Computed values

[r2SCAN meta-GGA] amorphous In-Ga oxide (In:Ga = 1:1), Ga atom (bonded to 4 O at 1.82 to 1.86 Å), defect-free, quenched sample 8 (remark: such values missed their lab check; a learned potential made the glass): ⁷¹Ga C_Q = 16.5 MHz, asymmetry parameter of the nuclear quadrupole interaction = 0.31
[HSE06 on r2SCAN geometries] amorphous oxide with a metal composition of In:Ga:Zn = 2:3:1, Ga atom (bonded to 4 O; 3.59 Å from the defect) at an O vacancy with one H 2.9 Å away (charge -1; as H on metal; the missing O was bonded to 1 In and 2 Ga; the metals nearest to the vacant site are Ga at 1.4 Å, Ga at 1.6 Å, In at 2.2 Å, Ga at 2.8 Å and Ga at 3.5 Å) (remark: such values missed their lab check; a learned potential made the glass; metals trap two of the electrons, and in HSE06 such forms are almost never as stable as charge +1): ⁷¹Ga C_Q = 21.1 MHz